Calculated properties

[HSE06 on r2SCAN geometries] underdense amorphous InGaZnO4 of density 4.75 g/cm³, In atom (neighbours O at 2.08, 2.20, 2.25 and 2.30 Å; nearest metal Ga at 2.91 Å; 2.83 Å from the defect) with the most spin in its sphere at an O vacancy holding one H (charge 0; as H on metal; the missing O was bonded to 1 In, 1 Ga and 1 Zn; nearest metals Zn at 1.7 Å, Ga at 1.9 Å, In at 2.8 Å, Ga at 3.2 Å and Zn at 3.7 Å) (remark: not checked against measurements; a learned potential made the glass; it may ionize in a larger cell; this method's Ga and In couplings were 30 to 70% too small in two measured radicals; the isotropic part lacks core polarization; this form is never the stable one in HSE06): a_iso(¹¹⁵In) = 4783 MHz, smallest-magnitude principal value of the ¹¹⁵In hyperfine tensor = 4712 MHz, ¹¹⁵In HFCC (intermediate-magnitude principal component) = 4718 MHz, ¹¹⁵In hyperfine coupling tensor principal component (largest in magnitude) = 4920 MHz